DFT results

| crystal | symmetry | case | method | remark | result |
|---|---|---|---|---|---|
| Ta | Im-3m | Cr substituting for Ta at the unstable stacking fault for 1/2[1-11] slip on (110) | PBEsol on r²SCAN geometries | not checked against measurements; this method finds another magnetic state | ΔE_seg (site adjacent to the fault plane, nearest position, negative = segregation favored) 0.009 eV; segregation energy at the lowest-energy site near the fault (negative = bound) -0.024 eV |
| RP-structured Sr2TiO4 | - | (001) film at -1% biaxial strain, space group I4/mmm, the ideal Ruddlesden-Popper cell's axes a ≤ b, single domain at 0 K and fixed strain | r²SCAN+rVV10 with PBEsol's Born charges and ε∞ | this method missed its lab check | orientationally averaged static dielectric constant 40.8; static out-of-plane permittivity 20.1; zero-frequency relative permittivity along a 51.2; static dielectric tensor component εbb 51.2; static relative permittivity along the c axis 20.1 |